Compound  Space group  Functional  Atomic volume [Å³ per atom]
orthorhombic Al2 Sn1 Ti3  Cmmm, No. 65  r²SCAN  17.0
monoclinic B2 Ni3 Rh1  C2/m, No. 12  r²SCAN  10.0